When neutral Li in an interstitial position in scandium iron sulfide Sc2FeS4 (I41/amd, #141) (28-atom simulation cell) is calculated with r2SCAN, the DOS near EF (about ±0.4 eV) is 0.206 states/eV per atom, the spin polarization near EF is -95.60 %, the total spin moment ms of the cell is 15 μ_B and the largest single-site spin moment (m_max) is 3.353 μ_B. We ran HSE06 on a neutral Al interstitial in Ba2ZnAl7 intermetallic (P-4m2, #115) (40-atom simulation cell) and found that its DOS near EF (about ±0.4 eV) is 0.238 states/eV per atom. When a neutral Ti-on-Al antisite in titanium aluminum nitride TiAlN2 (I-42d, #122) (32-atom simulation cell) is calculated with WC, the DOS near EF (about ±0.4 eV) is 0.453 states/eV per atom. When Na incorporated on the Nb sublattice in A15 IrNb3 (site fraction 1/24) is calculated with HSE06, the DOS near EF (about ±0.4 eV) is 0.450 states/eV per atom. When A15 IrV3 is calculated with r2SCAN+D3(BJ)+SOC, the DOS near EF (about ±0.4 eV) is 0.715 states/eV per atom. We ran LDA on Nb incorporated on the Fe sublattice in FeAl (iron monoaluminide) (Pm-3m, #221) (site fraction 1/16) and found that its DOS near EF (about ±0.4 eV) is 1.251 states/eV per atom, its spin polarization near EF is -37.72 %, its total spin moment ms of the cell is 6.818 μ_B and its largest single-site spin moment (m_max) is 1.504 μ_B. When TiAg5 intermetallic (P4/mmm, #123) is calculated with PBEsol, the DOS near EF (about ±0.4 eV) is 0.634 states/eV per atom. When C incorporated on the B sublattice in BCoLaN (P4/nmm, #129) (site fraction 1/8) is calculated with PBEsol, the DOS near EF (about ±0.4 eV) is 0.263 states/eV per atom. We ran PBEsol on a neutral Sn interstitial in BaCuSn (P-6m2) (24-atom cell) and found that its DOS near EF (about ±0.4 eV) is 0.615 states/eV per atom. We ran BEEF-vdW on In incorporated on the Co sublattice in B2 CoFe (site fraction 1/16) and found that its DOS near EF (about ±0.4 eV) is 0.877 states/eV per atom, its spin polarization near EF is -65.02 %, its total spin moment ms of the cell is 69.86 μ_B and its largest single-site spin moment (m_max) is 2.783 μ_B. We ran r2SCAN on Co incorporated on the Fe sublattice in yttrium iron zinc carbide Y2FeZnC (P4/mmm, #123) (site fraction 1/6) and found that its DOS near EF (about ±0.4 eV) is 0.426 states/eV per atom. We ran BEEF-vdW on In incorporated on the Ir sublattice in Hf3Ir2CuAl3 intermetallic (P31m, #157) (site fraction 1/6) and found that its DOS near EF (about ±0.4 eV) is 0.417 states/eV per atom. When a neutral La-on-Zr antisite in LaZrTaN3 (P21/m) (24-atom cell) is calculated with TM, the DOS near EF (about ±0.4 eV) is 0.321 states/eV per atom. When Ru3RhAl4 (I4/mmm) is calculated with HISS, the DOS near EF (about ±0.4 eV) is 0.343 states/eV per atom. When TaW5Mo2 intermetallic (Pbam, #55) is calculated with optB88-vdW, the DOS near EF (about ±0.4 eV) is 0.475 states/eV per atom. We ran r2SCAN on ZrRhIn (Amm2) and found that its DOS near EF (about ±0.4 eV) is 0.699 states/eV per atom. We ran PBEsol on C12Hf3Si6W2Zr (P31m, #157) and found that its DOS near EF (about ±0.4 eV) is 0.261 states/eV per atom and its formation energy referenced to the P3m1 phases of HfZrSi2C4 and HfWSi2C4 is -10.93 meV per atom. When Al incorporated on the Ge sublattice (next to 1 Ga and 2 Ge) in calcium gallium germanide Ca3Ga2Ge4 (C2/m, #12) (site fraction 1/12) is calculated with rev-vdW-DF2, the DOS near EF (about ±0.4 eV) is 0.253 states/eV per atom. We ran SG4 on Sc4CuAg5 intermetallic (Cmmm, #65) and found that its DOS near EF (about ±0.4 eV) is 0.692 states/eV per atom and its formation energy referenced to the I4/mmm phases of Sc2Ag3 and Sc2Cu3 is 13.74 meV per atom. We ran r2SCAN on a neutral Mo-on-Co antisite (site 2 of 2) in Mo2Ru3Co3 intermetallic (Amm2, #38) (32-atom simulation cell) and found that its DOS near EF (about ±0.4 eV) is 0.884 states/eV per atom. We ran HISS on the titanium selenide Ti3Se4 (P63/m, #176) and found that its DOS near EF (about ±0.4 eV) is 0.290 states/eV per atom. When a neutral Ru vacancy in potassium ruthenium bromide K2RuBr6 (Fm-3m, #225) (36-atom simulation cell) is calculated with r2SCAN (remark: doubtful), the DOS near EF (about ±0.4 eV) is 0.574 states/eV per atom, the spin polarization near EF is -73.01 % and the total spin moment ms of the cell is 10 μ_B. When N incorporated on the O sublattice in La5OSi3 (P63/mcm, #193) (site fraction 1/4) is calculated with TASK, the DOS near EF (about ±0.4 eV) is 0.381 states/eV per atom. When GeNi2Si3TiV (C2/m, #12) is calculated with N12, the DOS near EF (about ±0.4 eV) is 0.625 states/eV per atom. We ran HSE06 on TiCoNiZn (F-43m) and found that its DOS near EF (about ±0.4 eV) is 0.575 states/eV per atom. We ran LDA on a neutral Ni vacancy (next to 4 Al, 4 Cu and 6 Ni) in Ni3CuAl2 (P4/mmm) (24-atom cell) (remark: doubtful: the average over energy may be far from the value at the Fermi level itself, and can even change the other way) and found that its DOS near EF (about ±0.4 eV) is 0.460 states/eV per atom. We ran PBEsol on Hf incorporated on the Sc sublattice in MgScRhIn3 intermetallic (Pmma, #51) (site fraction 1/4) and found that its DOS near EF (about ±0.4 eV) is 0.357 states/eV per atom. We ran HSE06 on the tantalum niobium molybdenum phosphide TaNbMo5P7 (P3m1, #156) and found that its DOS near EF (about ±0.4 eV) is 0.345 states/eV per atom. When a neutral V-on-Cu antisite in VCuGa2 (P4/mmm) (32-atom cell) is calculated with HSE12s, the DOS near EF (about ±0.4 eV) is 0.230 states/eV per atom. We ran HISS on a neutral Ti vacancy (site 4 of 4) in Ti6InBi intermetallic (Amm2, #38) (32-atom simulation cell) (remark: doubtful: the average over energy may be far from the value at the Fermi level itself, and can even change the other way) and found that its DOS near EF (about ±0.4 eV) is 0.730 states/eV per atom. We ran PBEsol on a neutral Pt vacancy (site 3 of 4) in CoPt9Ni2 intermetallic (P4/mmm, #123) (48-atom simulation cell) and found that its DOS near EF (about ±0.4 eV) is 1.387 states/eV per atom, its spin polarization near EF is -31.31 % and its largest single-site spin moment (m_max) is 1.993 μ_B. When SrMg6Al2 (P4/mmm) is calculated with r2SCAN, the DOS near EF (about ±0.4 eV) is 0.372 states/eV per atom, the VRH shear modulus G is 23.87 GPa, the Young's modulus (Voigt–Reuss–Hill average) is 59.96 GPa, the elastic stiffness constant C11 is 70.92 GPa, the elastic stiffness constant C12 is 17.87 GPa and the elastic stiffness constant C13 is 34.94 GPa.